First-principles data

tetragonal MnCoNi2 (P4/mmm); r2SCAN; ρλ product along the least favorable axis: 8.71 ×10⁻¹⁶ Ω m²; spin polarization of the current: 49 %
orthorhombic RbK2InSb2 (Ibam); r2SCAN+rVV10; EFG tensor eigenvalue V_zz for Sb: -23.9 ×10²¹ V/m²; EFG asymmetry (Sb): 0.28; Sb quadrupolar coupling magnitude: 314 MHz; maximum antimony nuclear quadrupole resonance (NQR) frequency: 92.7 MHz
triclinic C24H16Au2N8Pt (P-1); r2SCAN+rVV10 shifted to the HSE06 gap; calculated absorption edge offset above E_g: 0.11 eV; photon energy at which the direct absorption coefficient reaches 10 μm⁻¹: 3.77 eV; coefficient of direct absorption for 589 nm light: 0.00 per μm; ideal solar conversion efficiency of a 0.5 micron thick PV cell without phonon-assisted absorption: 6.5 %
monoclinic HfMn2Pt8 (C2/m); r2SCAN; density of states at the Fermi level with spin-orbit coupling: 0.61 per eV per atom; spin-orbit-corrected cohesive energy E_coh: 5.54 eV atom⁻¹
triclinic C15H9Cl2NO3 (P-1); r2SCAN+rVV10 shifted to the HSE06 gap; calculated absorption edge offset above E_g: 0.20 eV; photon energy at which the direct absorption coefficient reaches 10 μm⁻¹: 2.97 eV; coefficient of direct absorption for 589 nm light: 0.00 per μm; ideal solar conversion efficiency of a 0.5 micron thick PV cell without phonon-assisted absorption: 5.3 %
monoclinic La2YHfP4 (P2/m); r2SCAN; EFG tensor eigenvalue V_zz for Y: 0.77 ×10²¹ V/m²; EFG asymmetry (Y): 0.64; EFG tensor eigenvalue V_zz for Hf: -3.95 ×10²¹ V/m²; EFG asymmetry (Hf): 0.46; Hf quadrupolar coupling magnitude: 322 MHz; maximum hafnium nuclear quadrupole resonance (NQR) frequency: 67.4 MHz
hexagonal Sc3MnGa3Ge2 (P-62m); r2SCAN; Ga quadrupolar coupling magnitude: 30.3 MHz; maximum gallium nuclear quadrupole resonance (NQR) frequency: 15.4 MHz; EFG tensor eigenvalue V_zz for Ge: -8.92 ×10²¹ V/m²; EFG asymmetry (Ge): 0.00; Ge quadrupolar coupling magnitude: 42.3 MHz; maximum germanium nuclear quadrupole resonance (NQR) frequency: 7.05 MHz
monoclinic C4H10N2S (P2_1/c); r2SCAN+rVV10; formation energy: -0.15 eV atom⁻¹
tetragonal Rb4BiPu3O12 (I4/mmm); r2SCAN shifted to the HSE06 gap; n(E ⊥ c) at 589 nm: 2.88; refractive index n_c at 589 nm: 2.83
tetragonal Ti2VIr (P4_2/mmc); r2SCAN; interband contribution to ε_2 at 3 eV: 14; interband contribution to ε_2 at 5 eV: 11
MoFe2 Laves phase (P63/mmc); r2SCAN (remark: metallic, and in good metals electrons carry most of the heat); bulk modulus divided by modulus of rigidity: 1.90; longitudinal wave speed c_L: 6.26 km s⁻¹; transverse sound velocity: 3.48 km s⁻¹; mean acoustic wave velocity: 3.88 km s⁻¹; θ_Debye: 490 K; minimum lattice contribution to the thermal conductivity: 1.3 W m-1 K-1
monoclinic Rb3PuF6 (C2); r2SCAN+U; calculated smallest direct gap: 2.12 eV; calculated band-gap energy (incl. SOC): 1.70 eV